Simulation summary

At the r2SCAN level, Na₃Sr₅Nb₄V₄O₂₄ in P1, no. 1 shows a mass density of 5.10 g/cm^3, an E_hull (compound itself excluded from the hull) of 24 meV/atom and a crystal binding energy relative to isolated atoms of 6.06 eV per atom.
According to r²SCAN+rVV10, SnF₃ in P-1, no. 2 has a net magnetization of 0.00 Bohr magnetons per atom.
At the r2SCAN level, MoMn₄OsZn₂C in Pmmm, no. 47 shows a net magnetization of 1.37 Bohr magnetons per atom.
According to r2SCAN, a Ba₈Mn₈O₂₁(1 1 -1) slab in C2, no. 5 (remark: may be polar) has a surface energy per unit area of 1.00 J/m².
According to the relaxation of a second structure type (r²SCAN), TiPtGa in P6₃/mmc, no. 194 has an E_g^DFT (half-Heusler) of 0.00 eV.
At the r2SCAN level, MgFeCo₂ in R3m, no. 160 shows a net magnetization of 1.49 Bohr magnetons per atom.
At the HSE06 level, ordered Cd₀.₅Zn₀.₅S in Pna2₁, no. 33 shows a net magnetization of 0.00 Bohr magnetons per atom.
According to r²SCAN+U, MgInMoO₄ in Imma, no. 74 has an elastic shear modulus of 52 GPa and a Young's modulus (Y) of 140 GPa.
According to r²SCAN+rVV10, Cu2Ge2MoTe5 in P312 has a volume of 26.6 Å³ per atom.
According to r²SCAN+rVV10, Cr2RuSb6 in I4/mcm has a mass density of 8.11 g/cm^3, an E_hull (compound itself excluded from the hull) of 205 meV/atom, a crystal binding energy relative to isolated atoms of 3.40 eV per atom and a Fermi-level density of states of 0.48 per eV per atom.
At the r2SCAN level, hexagonal YGaO₃ in P6₃cm, no. 185 shows a mass density of 5.58 g/cm^3 and a crystal binding energy relative to isolated atoms of 6.09 eV per atom.
At the r²SCAN+U level, iron(III) fluoride in I-4, no. 82 shows an E_f of -2.36 eV per atom. Measurements on FeF3 (D0_12, R-3c) find a formation enthalpy of -2.6994 eV/atom (298 K).
According to r²SCAN+U+rVV10, infinite-layer SrCuO₂ has a maximum on-site magnetic moment of 0.54 Bohr magnetons, a J_s of 0.00 T and an energy gain of the FM state over the most stable alternative spin configuration of -128 meV per magnetic atom.
At the r2SCAN level, LiSr₃RuO₆ in R-3c, no. 167 shows a volume of 13.5 Å³ per atom.
According to r²SCAN with spin-orbit coupling, self-consistent, CmSBr in Pmmn, no. 59 has a MCA constant K from self-consistent r2SCAN calculations of 0.79 MJ/m³ and a self-consistent r2SCAN magnetic anisotropy energy per magnetic atom of 0.444 meV.
At the r2SCAN level, BaCuZnF₇ in P2₁/m, no. 11 shows a volume of 13.2 Å³ per atom.